Calculated properties

With r²SCAN+rVV10, we obtain for Sr<sub>8</sub>Ca intermetallic (I4/mmm) a cell volume per atom of 54.1 Å^3/atom. Calculations on AlIn<sub>4</sub>P<sub>4</sub>Sb (Imm2) with GGA-PBEsol yield a G<sub>Hill</sub> of 30.12 GPa, a modulus of elasticity (Hill average) of 78.14 GPa, a Poisson's ratio from the Hill-averaged bulk and shear moduli of 0.297, an empirically predicted hardness H<sub>V</sub> of 4.549 GPa and a polycrystalline longitudinal sound velocity of 4.714 km s⁻¹. Calculations on a Rh atom occupying an Al lattice site in fluorite-type purple plague (1 in 32) with r²SCAN (remark: doubtful) yield an average DOS within approximately ±0.4 eV of the Fermi level of 0.333 states/eV per atom. Calculations on Hf2AgS4 (Fd-3m) with LDA yield an average DOS within approximately ±0.4 eV of the Fermi level of 0.387 states/eV per atom.